First-principles data

orthorhombic SnO (stannous oxide) (Pmn2_1, orthorhombic), [001]–[010] shear strain: +3.6%; r²SCAN; orientationally averaged effective hole mass (harmonic average): 0.718 m₀
triclinic C15H26O3S (P1, triclinic), at 1.5 gigapascals; rVV10 (remark: doubtful); orientationally averaged effective hole mass (harmonic average): 5.321 m₀
C7H7NO3Se (P-1); rVV10 (remark: doubtful); orientationally averaged effective hole mass (harmonic average): 3.574 m₀
A-type Y2O3 (P-3m1), -1% uniaxial strain along [11-20]; PBEsol; orientationally averaged effective hole mass (harmonic average): 0.874 m₀; energy relative to the unstrained structure: 0.374 meV atom⁻¹; applied uniaxial stress (σ > 0 for tension): -0.887 GPa
triclinic InTeO3H (P-1, triclinic); r²SCAN; orientationally averaged effective hole mass (harmonic average): 1.374 m₀; 50th-percentile optical transition energy: 6.899 eV
triclinic C5H12Cl2N4OZn (P-1, triclinic); r²SCAN+D3(BJ) (remark: doubtful); orientationally averaged effective hole mass (harmonic average): 4.835 m₀
tetragonal lithium sodium aluminum selenide LiNaAl2Se4 (I-42m, tetragonal); LDA; orientationally averaged effective hole mass (harmonic average): 1.113 m₀
monoclinic C2H12Ga2N2 (P2_1/c, monoclinic); MVS (remark: doubtful); orientationally averaged effective hole mass (harmonic average): 2.420 m₀
triclinic C3H6N8 (P-1, triclinic); HSE06+D3(BJ) (remark: doubtful); orientationally averaged effective hole mass (harmonic average): 2.637 m₀
tetragonal HgCu2SiS4 (I-42m, tetragonal), at 4 gigapascals; PBEsol; orientationally averaged effective hole mass (harmonic average): 0.393 m₀
monoclinic Bi2S3O10 (C2/c, monoclinic), lattice parameters set to Bi2Se3O10 values; PBEsol (remark: doubtful); orientationally averaged effective hole mass (harmonic average): 4.466 m₀
orthorhombic C5H3At2N (Fmm2, orthorhombic); rVV10 (remark: doubtful); orientationally averaged effective hole mass (harmonic average): 0.902 m₀